GGA-PBE run on tetragonal TlAl2CSb (space group P4mm) finished: calculated E_gap = 0.00 eV
HSE06@PBE run on monoclinic ordered Ge0.5Si2.5N4 (space group Pm), +2% biaxial strain in the (001) plane finished: calculated E_gap = 5.22 eV